hydroxylated HfO2(001) of the monoclinic phase, with 7.6 bridging OH groups per nm², reaction O-H* + O-AlMe2* → (O)2AlMe* + CH4 (later ligand exchange; following O-H* + AlMe3 → O-AlMe2* + CH4; the grafted Al is bonded to two O and one OH of the surface), calculated in a cell of 1.06 square nanometers by transition-state theory on rev-vdW-DF2//r²SCAN+rVV10 (remark: r2SCAN+rVV10 missed its lab check on barriers) → common logarithm of the barrier-crossing rate coefficient in s⁻¹ at 100 °C 5.6, common logarithm of the barrier-crossing rate coefficient in s⁻¹ at 200 °C 7.1, common logarithm of the barrier-crossing rate coefficient in s⁻¹ at 300 °C 8.1, common logarithm of the barrier-crossing rate coefficient in s⁻¹ at 400 °C 8.7
MgZnSe2 (magnesium zinc selenide) (P-4m2, No. 115), substitutional Ni impurity at the Mg site (NiMg), ordered phase of the alloy by DD-RSH-CAM (remark: this charge state isn't settled) → minimum Ni–Se interatomic distance in charge state +1 2.45 Å, Ni displacement from the ideal lattice site, charge state +1 0.02 Å, minimum Ni–Se interatomic distance in charge state 0 2.48 Å, Ni displacement from the ideal lattice site, charge state 0 0.09 Å